DFT results

| Compound | Space group | Theory | Remark | Result |
|---|---|---|---|---|
| VGa2 | P6422 | GGA-PBEsol | - | theoretical density 7.219 g/cc; mean NN distance 2.562 angstrom; cell parameter a 4.819 angstrom; lattice constant c 6.532 angstrom; Ga-site bond length averaged over the 10 nearest neighbours 2.709 angstrom |
| NbTi2S2Se4 | P3m1, no. 156 | rev-vdW-DF2 | - | theoretical density 5.078 g/cc; mean NN distance 2.512 angstrom; cell parameter a 3.454 angstrom; lattice constant c 18.00 angstrom; Nb-site bond length averaged over the 6 nearest neighbours 2.552 angstrom |
| Li4NaK3S4 | P-43m, no. 215 | GGA-PBE | - | theoretical density 1.655 g/cc; mean NN distance 2.843 angstrom; cell parameter a 6.675 angstrom; K-site bond length averaged over the 4 nearest neighbours 2.943 angstrom |
| Mn2CaSrO6 | Fm-3m, no. 225 | GGA-PBEsol | not the ground state | theoretical density 5.223 g/cc; mean NN distance 2.034 angstrom; cell parameter a 7.514 angstrom; Mn-site bond length averaged over the 6 nearest neighbours 1.878 angstrom |
| MoSiC2 | R3m | GGA-PBEsol | - | theoretical density 5.352 g/cc; mean NN distance 1.924 angstrom; cell parameter a 3.092 angstrom; lattice constant c 16.65 angstrom; Mo-site bond length averaged over the 4 nearest neighbours 2.039 angstrom |
| InNaS | Pma2 | rVV10 | - | theoretical density 3.383 g/cc; mean NN distance 2.640 angstrom; cell parameter a 7.727 angstrom; b-axis lattice constant 4.306 angstrom; lattice constant c 10.02 angstrom; Na-site bond length averaged over the 2 nearest neighbours 2.769 angstrom |
| CSiO4 | I4_1md, no. 109 | GGA-PBEsol | - | theoretical density 3.031 g/cc; mean NN distance 1.416 angstrom; cell parameter a 5.502 angstrom; lattice constant c 7.536 angstrom; C-site bond length averaged over the 6 nearest neighbours 2.081 angstrom |
| CoPdCaAs2 | I-4m2, no. 119 | GGA-PBE | - | theoretical density 6.528 g/cc; mean NN distance 2.614 angstrom; cell parameter a 4.164 angstrom; lattice constant c 10.43 angstrom; Pd-site bond length averaged over the 4 nearest neighbours 2.464 angstrom |